Computed values

Calculations on Th2N2Te in I4/mmm with r2SCAN meta-GGA yield a shear modulus of 41 GPa and a modulus of elasticity in tension of 106 GPa.

With r2SCAN+rVV10, we obtain for hexagonal GeO2 a shear modulus of 27 GPa and a modulus of elasticity in tension of 67 GPa. As measured, GeO2 (amorphous) has a Young's modulus of 43 GPa. As measured, GeO2 (amorphous, vitreous) has a shear modulus of 18.9 GPa (77 K).

Calculations on BaSiO3 in C2/c with r2SCAN meta-GGA yield a shear modulus of 34 GPa and a modulus of elasticity in tension of 87 GPa.

With r2SCAN meta-GGA, we obtain for TiW2Si6 in I4/mmm a shear modulus of 175 GPa and a modulus of elasticity in tension of 407 GPa.

Calculations on Li2BiNi3O8 in P4332 with r2SCAN+U yield a shear modulus of 37 GPa and a modulus of elasticity in tension of 101 GPa.

With r2SCAN+U, we obtain for Ag2CrO2 in P-3m1 a shear modulus of 42 GPa and a modulus of elasticity in tension of 114 GPa.

Calculations on Ca10As4O3 in I4/mmm with r2SCAN+rVV10 yield a shear modulus of 38 GPa and a modulus of elasticity in tension of 95 GPa.

Calculations on Ga4Bi3As in I-42m with r2SCAN+rVV10 yield a shear modulus of 29 GPa and a modulus of elasticity in tension of 73 GPa.

With r2SCAN+rVV10, we obtain for Sb8Se3S9 in P-1 a shear modulus of 16 GPa and a modulus of elasticity in tension of 41 GPa.

With r2SCAN+rVV10, we obtain for Y2Ge in P-62m a shear modulus of 45 GPa and a modulus of elasticity in tension of 111 GPa.

With DFT (PBEsol), we obtain for Y2BiO2 in I4/mmm a shear modulus of 38 GPa and a modulus of elasticity in tension of 97 GPa.

Calculations on InTeS2 in R-3m with r2SCAN meta-GGA yield a shear modulus of 11 GPa and a modulus of elasticity in tension of 32 GPa.

Calculations on Cd3ZnO4 in Pmn21 with r2SCAN meta-GGA yield a shear modulus of 21 GPa and a modulus of elasticity in tension of 59 GPa.

Calculations on BaTe4O9 in C2/c with r2SCAN meta-GGA yield a shear modulus of 19 GPa and a modulus of elasticity in tension of 47 GPa.

Calculations on Be5Te3Se2 in I-4m2 with r2SCAN meta-GGA yield a shear modulus of 47 GPa and a modulus of elasticity in tension of 114 GPa.

With r2SCAN+U, we obtain for Na4Fe(As3O9)2·4H2O in P-1 a shear modulus of 16 GPa and a modulus of elasticity in tension of 42 GPa.